{"compound": "Cd4SnSe2Te3", "space_group": "R3m, rhombohedral", "method": "PBEsol", "volume [Å³ per atom]": 25.8}